ωB97M-V//r2SCAN+rVV10 predicts that the reaction O-H* + Hf(OtBu)4 → O-Hf(OtBu)3* + tBuOH (Hf(OtBu)4 = tetrakis(tert-butoxo)hafnium) at a full inhibitor layer of acetylacetone (enol) (bound by Hacac + OH* → C5H7O2* + H2O; 3.3 per nm²), less one molecule per cell, on a-HfO2 with a surface OH coverage of 6.7 per nm² (1.19 nm² surface unit cell) (remark: not checked against measurements; a surface atom is drawn up, over an unknown barrier; an unconfirmed saddle; crowded by its periodic images; one patch of a glass that a learned potential made) has an ETS − EIS, with the adsorbed state as initial state (IS) of 2.05 eV.

G0W0@r2SCAN + r2SCAN relaxation energies gives a vanadium-for-Zn substitution in ZnInGaO4 (R3m) (remark: less sure for a partly filled d or f shell; an unsure finite-size correction; the host's gap may be too narrow; not converged with the cell's size; not checked against measurements) a (3+/2+) triple donor level above the valence band of 2.02 eV.

HSE06 hybrid DFT gives P on O's site in α-quartz SiO2 (P3221) (in its lowest form at each charge) (remark: not checked against measurements) a lowest eigenvalue of the elastic dipole tensor in charge state -1, with the Fermi level at the VBM (positive for lattice expansion) of 0.4 eV, an intermediate principal component of the defect elastic dipole in charge state -1, Fermi energy at the valence-band maximum, positive for a defect that expands the host of 5.1 eV and a P1 in the -1 charge state for EF = Ev (elastic dipole principal values ordered P1 ≥ P2 ≥ P3, positive for dilatation of the crystal) of 11.6 eV.

optB88-vdW//r2SCAN+rVV10 gives the reaction Mo(CO)6 → Mo(CO)5* + CO* at a full inhibitor layer of C6H6 (bound by C6H6 → C6H5* + ½ H2; 2.6 per nm²) on bare Mo(110) (1.54 nm² cell) (remark: not checked against measurements; the inhibitors move aside, over an unknown barrier; the top may be a constrained point on the way into the layer) an apparent barrier (transition state vs. separated reactants) of 0.09 eV and a change in transition-state energy on inhibition, inhibited minus uninhibited, most favourable site on each surface of 4.40 eV.

transition-state theory on optB88-vdW//r2SCAN+rVV10 predicts that the reaction Hf(NMe2)4 → C8H23HfN4* + H* (by C-H scission; Hf(NMe2)4 = tetrakis(dimethylamido)hafnium) at a full inhibitor layer of 1,3-dimethylimidazol-2-ylidene (bound by IMe → C5H7N2* + ½ H2; 3.8 per nm²) on bare Ru(0001) surface (1.57 nm² slab cell, gas phase at 10 Pa) (remark: not checked against measurements; a higher saddle may lie on the way; a product has no bond to the surface, and might desorb; with estimated vibrations) has a log10 of the rate constant of the reverse reaction in s⁻¹ at 250 °C of -4.1.